Calculated properties

| Crystal | System | Method | Remark | Ionization energy [eV] |
|---|---|---|---|---|
| ordered InSe₀.₅S₀.₅ | ultrathin sheet, two layers, parallel, Se over S | DFT-LDA | doubtful | 6.33 |
| MoSSe | ultrathin sheet | vdW-DF-C09 | doubtful | 5.44 |
| MoTe₂ | ultrathin sheet, two layers, turned 180°, Te over a hollow | r2SCAN+rVV10 | - | 5.00 |
| WS₂ | ultrathin sheet, two layers, turned 180°, S over S | r2SCAN meta-GGA | - | 5.69 |
| MoSe2 | sheet, two layers, parallel, Se over Se | HSE06@PBE | - | 5.42 |
| Sb2Se3 | sheet, two layers, parallel, Se over Sb | PBE+D3(BJ) | - | 5.16 |
| Sb₂Te₃ | ultrathin sheet, two layers, turned 180°, Te over Sb | PBE+D3(BJ) | doubtful | 4.64 |
| BiSbSe2Te | sheet | PBEsol+D3(BJ) | - | 5.50 |
| GaSe | ultrathin sheet, two layers, turned 180°, Se over Ga | DFT-LDA | - | 5.48 |
| ordered In₀.₅Ga₀.₅S | ultrathin sheet, two layers, parallel, S over In | r2SCAN+D3(BJ) | doubtful | 6.64 |
| BiSbSeTe₂ | ultrathin sheet, two layers, turned 180°, Te over Sb | r2SCAN+rVV10 | doubtful | 4.99 |
| MoS₂ | ultrathin sheet, two layers, turned 180°, S over Mo | HSE06 hybrid DFT | - | 5.87 |
| Sb₂SeTe₂ | ultrathin sheet, two layers, turned 180°, Te over Se | PBE+D3(BJ) | doubtful | 5.31 |
| WSe₂ | ultrathin sheet, two layers, turned 180°, Se over Se | r2SCAN meta-GGA | - | 5.29 |
| WSSe | ultrathin sheet, two layers, parallel, S over Se | DFT (PBE) | doubtful | 4.29 |
| InGaSSe | ultrathin sheet, two layers, parallel, Se over In | HSE06+D3(BJ) | doubtful | 6.65 |